Relaxed structures from a DFT study of an adlayer of Me-amd on Al/Cu-terminated θ-CuAl2(101)

They can include metastable forms and reference structures, such as a clean host or a free molecule. Learned potentials proposed many of the starting structures, and made any amorphous part.

A slab (Al64C4Cu32H9N2), relaxed in rev-vdW-DF2 with the first 40 atoms held:
111
Lattice="14.366 0 0 -5.9777 13.0633 0 0 0 25" pbc="T T F"
Al 4.841 0.175 6
Al 9.481 1.808 6
Al -0.245 3.441 6
Al 4.395 5.074 6
Al 9.035 6.707 6
Al -0.691 8.339 6
Al 3.949 9.972 6
Al 8.589 11.605 6
Cu 0.677 1.055 6.348
Cu 5.317 2.688 6.348
Cu 9.958 4.321 6.348
Cu 0.232 5.954 6.348
Cu 4.872 7.587 6.348
Cu 9.512 9.22 6.348
Cu -0.214 10.852 6.348
Cu 4.426 12.485 6.348
Al 12.49 0.901 6.696
Al 2.764 2.534 6.696
Al 7.404 4.167 6.696
Al -2.322 5.8 6.696
Al 2.318 7.433 6.696
Al 6.958 9.066 6.696
Al -2.768 10.699 6.696
Al 1.872 12.332 6.696
Al 7.045 1.556 7.896
Al 11.685 3.189 7.896
Al 1.959 4.822 7.896
Al 6.599 6.455 7.896
Al -3.127 8.088 7.896
Al 1.513 9.721 7.896
Al 6.153 11.353 7.896
Al -3.573 12.986 7.896
Cu 4.492 1.402 8.244
Cu 9.132 3.035 8.244
Cu -0.594 4.668 8.244
Cu 4.046 6.301 8.244
Cu 8.686 7.934 8.244
Cu -1.04 9.567 8.244
Cu 3.6 11.2 8.244
Cu 8.24 12.833 8.244
Al 10.026 0.649 8.582
Al 0.297 2.282 8.582
Al 4.941 3.925 8.591
Al 9.604 5.543 8.585
Al -0.144 7.163 8.607
Al 4.507 8.814 8.579
Al 9.145 10.446 8.584
Al -0.587 12.078 8.589
Al 2.751 2.484 9.721
Al 7.381 4.141 9.727
Al 2.285 7.395 9.717
Al 12.46 0.847 9.76
Al -2.34 5.745 9.767
Al 6.935 9.016 9.76
Al -2.783 10.639 9.76
Al 1.849 12.297 9.753
Cu 3.633 0.102 10.149
Cu 8.24 1.741 10.128
Cu -1.464 3.355 10.137
Cu 7.853 6.636 10.148
Cu 2.747 9.913 10.125
Cu 7.371 11.519 10.147
Cu -1.878 8.252 10.154
Cu 3.237 4.99 10.267
Al 10.352 3.164 10.504
Al 0.63 4.826 10.521
Al 5.324 6.375 10.521
Al 9.943 8.05 10.508
Al 0.197 9.7 10.498
Al 4.818 11.352 10.509
Al -4.908 12.918 10.491
Al 5.616 1.692 10.635
Al 0.164 2.169 11.638
Al 4.456 8.769 11.598
Al -0.65 12.034 11.625
Al 9.932 0.595 11.658
Al 9.567 5.49 11.651
Al -0.109 7.12 11.692
Al 9.064 10.352 11.663
Cu 2.243 3.527 11.932
Cu 7.404 0.381 12.013
Cu 12.032 1.98 12.033
Cu 7.058 5.279 12.042
Cu -2.685 6.874 12.045
Cu 1.921 8.544 11.982
Cu 6.531 10.155 12.038
Cu -3.19 11.742 12.022
Al 4.87 3.953 12.077
Al 2.648 1.152 12.319
Al 7.575 2.919 12.28
Al 12.097 4.482 12.347
Al 2.97 6.359 12.346
Al -2.735 9.373 12.349
Al 1.878 11.047 12.335
Al 7.028 7.78 12.357
Al 6.506 12.66 12.355
H 5.269 2.019 13.936
N 4.439 3.949 13.999
N 3.49 6.072 14.172
H 3.026 8.101 14.425
C 4.853 2.716 14.679
C 3.94 4.937 14.742
C 3.201 7.215 15.053
H 4.005 2.204 15.165
H 5.64 2.905 15.427
H 2.29 7.066 15.656
H 4.05 7.436 15.718
C 3.901 4.784 16.24
H 3.617 3.763 16.521
H 4.9 4.973 16.667
H 3.197 5.477 16.708

A slab (Al64C4Cu32H9N2), relaxed in rev-vdW-DF2 with the first 40 atoms held:
111
Lattice="14.366 0 0 -5.9777 13.0633 0 0 0 25" pbc="T T F"
Al 4.841 0.175 6
Al 9.481 1.808 6
Al -0.245 3.441 6
Al 4.395 5.074 6
Al 9.035 6.707 6
Al -0.691 8.339 6
Al 3.949 9.972 6
Al 8.589 11.605 6
Cu 0.677 1.055 6.348
Cu 5.317 2.688 6.348
Cu 9.958 4.321 6.348
Cu 0.232 5.954 6.348
Cu 4.872 7.587 6.348
Cu 9.512 9.22 6.348
Cu -0.214 10.852 6.348
Cu 4.426 12.485 6.348
Al 12.49 0.901 6.696
Al 2.764 2.534 6.696
Al 7.404 4.167 6.696
Al -2.322 5.8 6.696
Al 2.318 7.433 6.696
Al 6.958 9.066 6.696
Al -2.768 10.699 6.696
Al 1.872 12.332 6.696
Al 7.045 1.556 7.896
Al 11.685 3.189 7.896
Al 1.959 4.822 7.896
Al 6.599 6.455 7.896
Al -3.127 8.088 7.896
Al 1.513 9.721 7.896
Al 6.153 11.353 7.896
Al -3.573 12.986 7.896
Cu 4.492 1.402 8.244
Cu 9.132 3.035 8.244
Cu -0.594 4.668 8.244
Cu 4.046 6.301 8.244
Cu 8.686 7.934 8.244
Cu -1.04 9.567 8.244
Cu 3.6 11.2 8.244
Cu 8.24 12.833 8.244
Al 9.993 0.638 8.583
Al 0.29 2.289 8.594
Al 4.95 3.897 8.609
Al 9.615 5.543 8.605
Al -0.129 7.188 8.579
Al 4.502 8.808 8.597
Al 9.142 10.44 8.587
Al -0.591 12.084 8.583
Al 12.467 0.812 9.729
Al 1.851 12.261 9.72
Al 2.742 2.481 9.762
Al 7.363 4.116 9.784
Al -2.309 5.786 9.764
Al 2.297 7.367 9.768
Al 6.955 9.001 9.763
Al -2.791 10.649 9.764
Cu 3.633 0.088 10.141
Cu 3.188 4.984 10.146
Cu 7.843 6.609 10.116
Cu 2.74 9.874 10.149
Cu 7.377 11.516 10.148
Cu -1.897 8.268 10.151
Cu 8.265 1.773 10.269
Al 10.462 2.952 10.323
Cu -1.459 3.402 10.255
Al 9.928 8.117 10.441
Al 0.643 4.797 10.519
Al 5.299 6.366 10.515
Al 0.198 9.663 10.512
Al 4.857 11.219 10.488
Al -4.89 12.931 10.512
Al 5.733 1.535 10.555
Al 9.955 0.439 11.6
Al 0.299 2.201 11.585
Al 4.916 3.817 11.685
Al -0.216 7.111 11.661
Al 4.427 8.694 11.66
Al 9.064 10.39 11.669
Al -0.678 11.978 11.651
Cu 7.426 0.228 11.953
Cu 12.127 1.822 11.987
Cu 2.37 3.608 12.047
Cu 6.976 5.198 12.049
Cu -2.762 6.908 12.025
Cu 1.906 8.481 12.042
Cu 6.553 10.079 12.037
Cu -3.189 11.776 12.043
Al 9.287 6.037 12.117
Al 11.46 4.467 12.242
Al 2.808 1.218 12.344
Al 8.692 3.395 12.288
Al 2.326 6.101 12.348
Al 6.959 7.712 12.347
Al -2.765 9.388 12.362
Al 1.865 10.952 12.37
Al 6.469 12.527 12.382
N 11.531 3.482 13.907
N 9.301 2.771 14.021
H -0.861 4.209 13.96
H 7.277 2.25 14.218
C 10.518 2.866 14.561
C -1.558 3.672 14.621
C 8.213 2.141 14.788
H 8.38 1.062 14.938
H -1.082 2.716 14.889
H -1.69 4.28 15.531
H 11.685 1.591 15.821
H 8.058 2.634 15.761
C 10.817 2.263 15.905
H 9.98 1.688 16.306
H 11.082 3.045 16.633

A slab (Al64C4Cu32H9N2), relaxed in rev-vdW-DF2 with the first 40 atoms held:
111
Lattice="14.366 0 0 -5.9777 13.0633 0 0 0 25" pbc="T T F"
Al 4.841 0.175 6
Al 9.481 1.808 6
Al -0.245 3.441 6
Al 4.395 5.074 6
Al 9.035 6.707 6
Al -0.691 8.339 6
Al 3.949 9.972 6
Al 8.589 11.605 6
Cu 0.677 1.055 6.348
Cu 5.317 2.688 6.348
Cu 9.958 4.321 6.348
Cu 0.232 5.954 6.348
Cu 4.872 7.587 6.348
Cu 9.512 9.22 6.348
Cu -0.214 10.852 6.348
Cu 4.426 12.485 6.348
Al 12.49 0.901 6.696
Al 2.764 2.534 6.696
Al 7.404 4.167 6.696
Al -2.322 5.8 6.696
Al 2.318 7.433 6.696
Al 6.958 9.066 6.696
Al -2.768 10.699 6.696
Al 1.872 12.332 6.696
Al 7.045 1.556 7.896
Al 11.685 3.189 7.896
Al 1.959 4.822 7.896
Al 6.599 6.455 7.896
Al -3.127 8.088 7.896
Al 1.513 9.721 7.896
Al 6.153 11.353 7.896
Al -3.573 12.986 7.896
Cu 4.492 1.402 8.244
Cu 9.132 3.035 8.244
Cu -0.594 4.668 8.244
Cu 4.046 6.301 8.244
Cu 8.686 7.934 8.244
Cu -1.04 9.567 8.244
Cu 3.6 11.2 8.244
Cu 8.24 12.833 8.244
Al 10.028 0.631 8.607
Al 0.313 2.283 8.579
Al 4.95 3.915 8.584
Al 9.585 5.546 8.589
Al -0.146 7.181 8.582
Al 4.491 8.813 8.582
Al 9.135 10.456 8.591
Al -0.568 12.074 8.585
Al 12.457 0.863 9.718
Al 6.946 9.015 9.721
Al -2.791 10.672 9.728
Al 2.741 2.484 9.76
Al 7.389 4.107 9.76
Al -2.345 5.765 9.753
Al 2.289 7.379 9.76
Al 1.854 12.277 9.767
Cu 3.658 0.104 10.148
Cu -1.447 3.381 10.125
Cu 3.177 4.987 10.147
Cu 7.827 6.633 10.149
Cu -1.932 8.273 10.128
Cu 2.73 9.887 10.136
Cu 8.294 1.72 10.154
Cu 7.431 11.522 10.267
Al 5.748 1.518 10.508
Al 10.369 3.168 10.498
Al 0.623 4.82 10.509
Al 5.263 6.386 10.49
Al 0.18 9.696 10.504
Al 4.824 11.358 10.521
Al -4.848 12.907 10.521
Al 9.811 8.223 10.634
Al 0.261 2.236 11.598
Al 9.522 5.501 11.624
Al 4.358 8.7 11.638
Al 10.062 0.588 11.692
Al 4.87 3.821 11.663
Al -0.24 7.127 11.658
Al -0.604 12.021 11.651
Cu 6.436 10.059 11.933
Cu 7.486 0.342 12.044
Cu 12.093 2.011 11.982
Cu 2.337 3.623 12.038
Cu 6.981 5.21 12.022
Cu -2.767 6.912 12.013
Cu 1.86 8.511 12.033
Cu -3.113 11.811 12.041
Al 9.064 10.484 12.073
Al 7.437 2.841 12.349
Al 12.049 4.515 12.335
Al 6.84 7.684 12.319
Al -2.598 9.45 12.28
Al 1.925 11.014 12.347
Al 7.162 12.889 12.347
Al 2.834 1.248 12.357
Al 2.311 6.128 12.355
H 9.439 8.539 13.929
N 8.633 10.479 13.994
N 7.686 12.602 14.174
H 13.171 1.563 14.421
C 9.041 9.244 14.674
C 8.142 11.469 14.741
C 13.374 0.685 15.052
H 8.195 8.746 15.175
H 9.84 9.427 15.41
H 12.478 0.525 15.674
H -0.133 0.926 15.697
C 8.116 11.305 16.238
H 7.712 10.321 16.507
H 9.14 11.354 16.643
H 7.515 12.069 16.734

A slab (Al64C4Cu32H9N2), relaxed in rev-vdW-DF2 with the first 40 atoms held:
111
Lattice="14.366 0 0 -5.9777 13.0633 0 0 0 25" pbc="T T F"
Al 4.841 0.175 6
Al 9.481 1.808 6
Al -0.245 3.441 6
Al 4.395 5.074 6
Al 9.035 6.707 6
Al -0.691 8.339 6
Al 3.949 9.972 6
Al 8.589 11.605 6
Cu 0.677 1.055 6.348
Cu 5.317 2.688 6.348
Cu 9.958 4.321 6.348
Cu 0.232 5.954 6.348
Cu 4.872 7.587 6.348
Cu 9.512 9.22 6.348
Cu -0.214 10.852 6.348
Cu 4.426 12.485 6.348
Al 12.49 0.901 6.696
Al 2.764 2.534 6.696
Al 7.404 4.167 6.696
Al -2.322 5.8 6.696
Al 2.318 7.433 6.696
Al 6.958 9.066 6.696
Al -2.768 10.699 6.696
Al 1.872 12.332 6.696
Al 7.045 1.556 7.896
Al 11.685 3.189 7.896
Al 1.959 4.822 7.896
Al 6.599 6.455 7.896
Al -3.127 8.088 7.896
Al 1.513 9.721 7.896
Al 6.153 11.353 7.896
Al -3.573 12.986 7.896
Cu 4.492 1.402 8.244
Cu 9.132 3.035 8.244
Cu -0.594 4.668 8.244
Cu 4.046 6.301 8.244
Cu 8.686 7.934 8.244
Cu -1.04 9.567 8.244
Cu 3.6 11.2 8.244
Cu 8.24 12.833 8.244
Al 10.038 0.655 8.59
Al 0.309 2.281 8.585
Al 4.94 3.895 8.616
Al 9.588 5.555 8.577
Al -0.133 7.176 8.583
Al 4.509 8.811 8.59
Al 9.144 10.447 8.582
Al -0.596 12.08 8.583
Al 7.385 4.154 9.728
Al -2.343 5.755 9.738
Al 1.85 12.284 9.721
Al 12.472 0.862 9.756
Al 2.736 2.486 9.761
Al 2.297 7.382 9.762
Al 6.953 9.019 9.762
Al -2.795 10.646 9.762
Cu 3.63 0.099 10.142
Cu -1.463 3.363 10.133
Cu -1.897 8.26 10.142
Cu 2.735 9.896 10.143
Cu 8.29 1.768 10.18
Cu 3.181 4.99 10.152
Cu 7.866 6.624 10.197
Cu 7.385 11.533 10.15
Al 5.726 1.56 10.527
Al 0.633 4.788 10.507
Al 5.236 6.46 10.474
Al 0.179 9.698 10.514
Al 4.836 11.315 10.503
Al -4.896 12.966 10.513
Al 10.326 3.315 10.576
Al 9.916 7.994 10.569
Al 10.01 0.593 11.573
Al -0.198 7.114 11.647
Al 9.088 10.374 11.626
Al -0.655 12.028 11.642
Al 0.24 2.222 11.659
Al 4.889 3.818 11.697
Al 4.405 8.776 11.67
Cu 7.442 0.343 11.953
Cu 12.076 2.008 12.031
Cu 2.343 3.618 12.043
Cu 6.859 5.265 11.953
Cu -2.71 6.875 12.02
Cu 1.89 8.513 12.035
Cu 6.542 10.16 12.033
Cu -3.18 11.785 12.033
Al 9.472 5.486 12.071
Al 2.809 1.237 12.34
Al 7.825 3.021 12.34
Al 12.237 4.53 12.32
Al 2.347 6.126 12.346
Al 6.874 7.757 12.32
Al -2.741 9.392 12.339
Al 1.868 11.023 12.331
Al 6.527 12.675 12.343
N 9.228 5.308 14.016
N 8.629 3.054 14.091
H 9.33 7.402 14.054
H 8.141 1.02 14.254
C 9.051 4.177 14.704
C 9.444 6.559 14.753
C 8.581 1.817 14.877
H 9.588 1.477 15.172
H 10.465 6.627 15.165
H 8.707 6.696 15.558
H 7.952 1.914 15.777
C 9.325 4.13 16.184
H 9.956 3.263 16.422
H 9.834 5.028 16.541
H 8.387 4.012 16.75

A slab (Al64C4Cu32H9N2), relaxed in rev-vdW-DF2 with the first 40 atoms held:
111
Lattice="14.366 0 0 -5.9777 13.0633 0 0 0 25" pbc="T T F"
Al 4.841 0.175 6
Al 9.481 1.808 6
Al -0.245 3.441 6
Al 4.395 5.074 6
Al 9.035 6.707 6
Al -0.691 8.339 6
Al 3.949 9.972 6
Al 8.589 11.605 6
Cu 0.677 1.055 6.348
Cu 5.317 2.688 6.348
Cu 9.958 4.321 6.348
Cu 0.232 5.954 6.348
Cu 4.872 7.587 6.348
Cu 9.512 9.22 6.348
Cu -0.214 10.852 6.348
Cu 4.426 12.485 6.348
Al 12.49 0.901 6.696
Al 2.764 2.534 6.696
Al 7.404 4.167 6.696
Al -2.322 5.8 6.696
Al 2.318 7.433 6.696
Al 6.958 9.066 6.696
Al -2.768 10.699 6.696
Al 1.872 12.332 6.696
Al 7.045 1.556 7.896
Al 11.685 3.189 7.896
Al 1.959 4.822 7.896
Al 6.599 6.455 7.896
Al -3.127 8.088 7.896
Al 1.513 9.721 7.896
Al 6.153 11.353 7.896
Al -3.573 12.986 7.896
Cu 4.492 1.402 8.244
Cu 9.132 3.035 8.244
Cu -0.594 4.668 8.244
Cu 4.046 6.301 8.244
Cu 8.686 7.934 8.244
Cu -1.04 9.567 8.244
Cu 3.6 11.2 8.244
Cu 8.24 12.833 8.244
Al 10.04 0.638 8.604
Al 0.327 2.29 8.579
Al 4.947 3.914 8.588
Al 9.584 5.542 8.596
Al -0.147 7.177 8.582
Al 4.496 8.805 8.589
Al 9.116 10.452 8.588
Al -0.576 12.075 8.578
Al 12.492 0.885 9.704
Al -2.802 10.664 9.716
Al 2.74 2.486 9.762
Al 7.388 4.121 9.765
Al -2.344 5.754 9.759
Al 2.287 7.372 9.758
Al 6.927 9.019 9.781
Al 1.847 12.272 9.767
Cu 3.635 0.104 10.134
Cu 8.274 1.729 10.142
Cu -1.446 3.367 10.147
Cu 3.183 4.99 10.149
Cu -1.935 8.264 10.128
Cu 2.722 9.886 10.145
Cu 7.831 6.642 10.152
Cu 7.418 11.506 10.246
Al 5.728 1.523 10.506
Al 10.371 3.169 10.494
Al 0.63 4.784 10.51
Al 5.29 6.383 10.49
Al 0.171 9.677 10.493
Al 4.823 11.308 10.475
Al 9.802 8.217 10.626
Al -4.909 12.908 10.56
Al 9.986 0.602 11.616
Al 9.52 5.497 11.63
Al 4.381 8.671 11.595
Al -0.649 12.02 11.628
Al 0.226 2.2 11.661
Al 4.869 3.832 11.661
Al -0.241 7.105 11.651
Cu 7.45 0.336 12.033
Cu 12.071 2.008 12.026
Cu 2.337 3.612 12.039
Cu 6.99 5.215 12.036
Cu -2.77 6.906 12.016
Cu 1.864 8.495 12.031
Cu 6.432 10.061 12.039
Cu -3.137 11.797 12.003
Al 9.024 10.52 12.151
Al 2.756 1.22 12.342
Al 12.049 4.514 12.347
Al -2.67 9.429 12.258
Al 1.789 10.986 12.34
Al 6.563 12.713 12.254
Al 7.408 2.834 12.35
Al 2.3 6.112 12.352
Al 6.931 7.69 12.359
H 4.32 11.381 13.681
N 6.413 11.46 13.79
N 8.651 10.87 14.104
H -3.798 10.139 14.538
C 5.092 11.488 14.455
C 7.499 11.269 14.611
C -4.605 10.679 15.047
H 4.897 12.436 14.983
H 4.985 10.645 15.154
H -4.186 11.641 15.387
H 9.451 10.085 15.918
C 7.357 11.532 16.086
H 6.503 12.18 16.301
H 8.263 12.008 16.481
H 7.215 10.588 16.639

A slab (Al64C8Cu32H18N4), relaxed in rev-vdW-DF2 with the first 40 atoms held:
126
Lattice="14.366 0 0 -5.9777 13.0633 0 0 0 25" pbc="T T F"
Al 4.841 0.175 6
Al 9.481 1.808 6
Al -0.245 3.441 6
Al 4.395 5.074 6
Al 9.035 6.707 6
Al -0.691 8.339 6
Al 3.949 9.972 6
Al 8.589 11.605 6
Cu 0.677 1.055 6.348
Cu 5.317 2.688 6.348
Cu 9.958 4.321 6.348
Cu 0.232 5.954 6.348
Cu 4.872 7.587 6.348
Cu 9.512 9.22 6.348
Cu -0.214 10.852 6.348
Cu 4.426 12.485 6.348
Al 12.49 0.901 6.696
Al 2.764 2.534 6.696
Al 7.404 4.167 6.696
Al -2.322 5.8 6.696
Al 2.318 7.433 6.696
Al 6.958 9.066 6.696
Al -2.768 10.699 6.696
Al 1.872 12.332 6.696
Al 7.045 1.556 7.896
Al 11.685 3.189 7.896
Al 1.959 4.822 7.896
Al 6.599 6.455 7.896
Al -3.127 8.088 7.896
Al 1.513 9.721 7.896
Al 6.153 11.353 7.896
Al -3.573 12.986 7.896
Cu 4.492 1.402 8.244
Cu 9.132 3.035 8.244
Cu -0.594 4.668 8.244
Cu 4.046 6.301 8.244
Cu 8.686 7.934 8.244
Cu -1.04 9.567 8.244
Cu 3.6 11.2 8.244
Cu 8.24 12.833 8.244
Al 10.021 0.648 8.596
Al 0.327 2.281 8.574
Al 4.934 3.903 8.598
Al 9.586 5.55 8.581
Al -0.146 7.185 8.578
Al 4.489 8.814 8.587
Al 9.123 10.46 8.584
Al -0.588 12.079 8.575
Al 12.458 0.874 9.695
Al 7.364 4.117 9.717
Al 6.948 9.023 9.725
Al -2.799 10.663 9.729
Al 1.854 12.273 9.721
Al 2.744 2.479 9.767
Al -2.347 5.763 9.753
Al 2.293 7.37 9.758
Cu 3.642 0.097 10.135
Cu -1.425 3.388 10.119
Cu 7.829 6.644 10.131
Cu -1.944 8.263 10.13
Cu 2.725 9.892 10.141
Cu 3.19 4.98 10.152
Cu 8.331 1.722 10.258
Cu 7.39 11.537 10.255
Al 5.735 1.556 10.521
Al 10.424 3.123 10.493
Al 0.646 4.817 10.508
Al 5.275 6.379 10.48
Al 0.163 9.656 10.492
Al -4.857 12.905 10.512
Al 9.805 8.23 10.631
Al 4.721 11.515 10.651
Al 0.312 2.245 11.581
Al 9.544 5.517 11.579
Al 4.348 8.698 11.623
Al -0.68 11.985 11.63
Al 4.952 3.826 11.707
Al -0.251 7.101 11.677
Cu 7.373 0.271 11.942
Cu 6.392 10.086 11.916
Al 10.042 0.687 12.048
Cu 12.165 2.028 11.97
Cu 7.008 5.216 11.982
Cu -2.774 6.912 12.025
Cu 1.849 8.477 12.025
Cu -3.156 11.803 12.037
Cu 2.382 3.621 12.051
Al 9.024 10.471 12.054
Al 12.121 4.529 12.346
Al 6.827 7.695 12.311
Al -2.608 9.446 12.291
Al 1.786 10.951 12.323
Al 7.21 12.911 12.334
Al 2.888 1.244 12.353
Al 8.151 3.076 12.356
Al 2.344 6.118 12.359
H 9.251 8.479 13.899
H 4.571 11.826 13.867
N 9.672 0.666 13.98
N 8.647 10.486 13.994
N 8.71 2.779 14.179
N 7.795 12.65 14.156
H 13.208 1.59 14.401
H 8.226 4.801 14.443
C 4.128 12.489 14.629
C 9.181 1.648 14.736
C 9.028 9.238 14.665
C 8.258 11.522 14.733
C 13.609 0.767 15.012
C 8.435 3.919 15.066
H 3.286 11.94 15.084
H 8.215 8.839 15.293
H 9.942 9.359 15.271
H 0.206 1.099 15.433
H 4.897 12.671 15.397
H 7.547 3.758 15.7
H 9.302 4.152 15.704
H 12.9 0.598 15.841
C 9.179 1.498 16.237
C 8.347 11.479 16.238
H 8.982 0.461 16.529
H 10.165 1.776 16.648
H 8.646 10.501 16.616
H -5.282 12.22 16.587
H 8.429 2.138 16.71
H 7.382 11.749 16.692

A slab (Al64C8Cu32H18N4), relaxed in rev-vdW-DF2 with the first 40 atoms held:
126
Lattice="14.366 0 0 -5.9777 13.0633 0 0 0 25" pbc="T T F"
Al 4.841 0.175 6
Al 9.481 1.808 6
Al -0.245 3.441 6
Al 4.395 5.074 6
Al 9.035 6.707 6
Al -0.691 8.339 6
Al 3.949 9.972 6
Al 8.589 11.605 6
Cu 0.677 1.055 6.348
Cu 5.317 2.688 6.348
Cu 9.958 4.321 6.348
Cu 0.232 5.954 6.348
Cu 4.872 7.587 6.348
Cu 9.512 9.22 6.348
Cu -0.214 10.852 6.348
Cu 4.426 12.485 6.348
Al 12.49 0.901 6.696
Al 2.764 2.534 6.696
Al 7.404 4.167 6.696
Al -2.322 5.8 6.696
Al 2.318 7.433 6.696
Al 6.958 9.066 6.696
Al -2.768 10.699 6.696
Al 1.872 12.332 6.696
Al 7.045 1.556 7.896
Al 11.685 3.189 7.896
Al 1.959 4.822 7.896
Al 6.599 6.455 7.896
Al -3.127 8.088 7.896
Al 1.513 9.721 7.896
Al 6.153 11.353 7.896
Al -3.573 12.986 7.896
Cu 4.492 1.402 8.244
Cu 9.132 3.035 8.244
Cu -0.594 4.668 8.244
Cu 4.046 6.301 8.244
Cu 8.686 7.934 8.244
Cu -1.04 9.567 8.244
Cu 3.6 11.2 8.244
Cu 8.24 12.833 8.244
Al 10.02 0.648 8.596
Al 0.327 2.281 8.574
Al 4.934 3.903 8.598
Al 9.586 5.55 8.582
Al -0.147 7.185 8.578
Al 4.488 8.814 8.586
Al 9.123 10.459 8.583
Al -0.589 12.078 8.575
Al 12.458 0.875 9.695
Al 7.364 4.117 9.717
Al 6.947 9.023 9.725
Al -2.799 10.662 9.729
Al 1.854 12.272 9.72
Al 2.743 2.479 9.768
Al -2.348 5.763 9.753
Al 2.292 7.37 9.759
Cu 3.641 0.097 10.135
Cu -1.426 3.389 10.119
Cu 7.829 6.644 10.131
Cu -1.945 8.263 10.131
Cu 2.725 9.892 10.141
Cu 3.19 4.98 10.152
Cu 8.329 1.722 10.258
Cu 7.389 11.538 10.253
Al 5.734 1.556 10.521
Al 10.422 3.126 10.493
Al 0.646 4.816 10.508
Al 5.275 6.38 10.481
Al 0.163 9.655 10.491
Al -4.859 12.906 10.513
Al 9.803 8.23 10.632
Al 4.72 11.516 10.651
Al 0.309 2.245 11.583
Al 9.541 5.519 11.585
Al 4.349 8.7 11.623
Al -0.682 11.983 11.629
Al 4.951 3.827 11.706
Al -0.252 7.1 11.677
Cu 7.372 0.268 11.94
Cu 6.391 10.088 11.916
Al 10.04 0.689 12.049
Cu 12.162 2.029 11.969
Cu 7.007 5.218 11.982
Cu -2.775 6.912 12.025
Cu 1.849 8.476 12.025
Cu -3.157 11.803 12.036
Cu 2.381 3.62 12.051
Al 9.021 10.473 12.055
Al 12.118 4.529 12.347
Al 6.829 7.698 12.311
Al -2.61 9.446 12.291
Al 1.784 10.949 12.323
Al 7.199 12.908 12.334
Al 2.883 1.242 12.353
Al 8.149 3.078 12.352
Al 2.343 6.117 12.359
H 9.226 8.482 13.91
H 4.57 11.826 13.855
N 9.663 0.661 13.981
N 8.656 10.5 13.997
N 8.679 2.765 14.18
N 7.786 12.657 14.156
H 13.122 1.574 14.407
H 8.15 4.773 14.463
C 4.126 12.481 14.622
C 9.154 1.633 14.737
C 9.041 9.255 14.672
C 8.272 11.54 14.734
C 13.577 0.773 15.01
C 8.363 3.885 15.077
H 3.287 11.925 15.075
H 9.977 9.369 15.245
H 8.244 8.879 15.333
H 0.173 1.151 15.395
H 4.897 12.661 15.389
H 7.466 3.697 15.69
H 9.211 4.125 15.738
H 12.907 0.579 15.864
C 9.128 1.491 16.237
C 8.392 11.512 16.237
H 9.112 0.442 16.546
H 8.794 10.569 16.612
H -5.31 12.323 16.572
H 8.254 1.991 16.669
H 10.025 1.958 16.678
H 7.413 11.684 16.708

A slab (Al64C8Cu32H18N4), relaxed in rev-vdW-DF2 with the first 40 atoms held:
126
Lattice="14.366 0 0 -5.9777 13.0633 0 0 0 25" pbc="T T F"
Al 4.841 0.175 6
Al 9.481 1.808 6
Al -0.245 3.441 6
Al 4.395 5.074 6
Al 9.035 6.707 6
Al -0.691 8.339 6
Al 3.949 9.972 6
Al 8.589 11.605 6
Cu 0.677 1.055 6.348
Cu 5.317 2.688 6.348
Cu 9.958 4.321 6.348
Cu 0.232 5.954 6.348
Cu 4.872 7.587 6.348
Cu 9.512 9.22 6.348
Cu -0.214 10.852 6.348
Cu 4.426 12.485 6.348
Al 12.49 0.901 6.696
Al 2.764 2.534 6.696
Al 7.404 4.167 6.696
Al -2.322 5.8 6.696
Al 2.318 7.433 6.696
Al 6.958 9.066 6.696
Al -2.768 10.699 6.696
Al 1.872 12.332 6.696
Al 7.045 1.556 7.896
Al 11.685 3.189 7.896
Al 1.959 4.822 7.896
Al 6.599 6.455 7.896
Al -3.127 8.088 7.896
Al 1.513 9.721 7.896
Al 6.153 11.353 7.896
Al -3.573 12.986 7.896
Cu 4.492 1.402 8.244
Cu 9.132 3.035 8.244
Cu -0.594 4.668 8.244
Cu 4.046 6.301 8.244
Cu 8.686 7.934 8.244
Cu -1.04 9.567 8.244
Cu 3.6 11.2 8.244
Cu 8.24 12.833 8.244
Al 10.022 0.65 8.588
Al 0.289 2.295 8.584
Al 4.944 3.914 8.575
Al 9.574 5.547 8.595
Al -0.12 7.18 8.573
Al 4.489 8.802 8.597
Al 9.14 10.448 8.582
Al -0.592 12.084 8.578
Al 12.481 0.858 9.727
Al 2.733 2.498 9.729
Al 7.386 4.108 9.721
Al -2.356 5.773 9.696
Al 6.919 9.014 9.717
Al 2.298 7.379 9.766
Al -2.793 10.663 9.753
Al 1.847 12.269 9.758
Cu 3.588 0.099 10.131
Cu 8.258 1.728 10.141
Cu 3.196 4.996 10.135
Cu -1.872 8.288 10.118
Cu 7.384 11.541 10.131
Cu 2.744 9.879 10.151
Cu -1.444 3.373 10.257
Cu 7.885 6.621 10.257
Al 5.695 1.493 10.492
Al 0.676 4.739 10.51
Al 5.29 6.453 10.521
Al 9.978 8.024 10.494
Al 0.2 9.719 10.507
Al 4.83 11.277 10.48
Al 0.97 0.064 10.632
Al 10.254 3.354 10.65
Al 9.88 0.532 11.623
Al 4.853 3.822 11.63
Al -0.13 7.145 11.57
Al 9.096 10.416 11.586
Al 4.505 8.724 11.705
Al -0.698 12.001 11.678
Cu 11.922 1.92 11.917
Cu 6.931 5.17 11.943
Cu 7.38 0.313 12.025
Cu 2.378 3.639 12.038
Cu -2.646 6.929 11.971
Cu 6.562 10.112 11.981
Cu -3.221 11.811 12.026
Al 0.192 2.307 12.05
Al 9.596 5.587 12.051
Cu 1.936 8.52 12.05
Al 2.924 1.282 12.292
Al 7.317 2.787 12.324
Al -1.616 4.754 12.334
Al -2.689 9.429 12.347
Al 6.382 12.591 12.312
Al 2.443 6.144 12.352
Al 7.705 7.971 12.358
Al 1.899 11.017 12.358
H 9.992 3.616 13.835
H 0.51 0.345 13.922
N -0.204 2.318 13.986
N 9.24 5.568 13.988
N -1.019 4.494 14.153
N 8.259 7.674 14.183
H -1.345 6.554 14.356
H 7.574 9.635 14.465
C 9.667 4.316 14.622
C 0.175 1.078 14.671
C -0.597 3.352 14.729
C 8.764 6.556 14.743
C -1.133 5.688 15.001
C 7.941 8.797 15.075
H 13.693 0.628 15.213
H 8.846 3.827 15.172
H 10.524 4.463 15.3
H 1.012 1.237 15.37
H -0.196 5.89 15.543
H 8.833 9.144 15.623
H -1.963 5.623 15.727
H 7.147 8.549 15.799
C -0.541 3.24 16.231
C 8.794 6.465 16.247
H -0.896 2.256 16.562
H 0.501 3.343 16.578
H 9.123 5.487 16.605
H -1.14 4.008 16.728
H 7.798 6.67 16.666
H 9.476 7.228 16.656
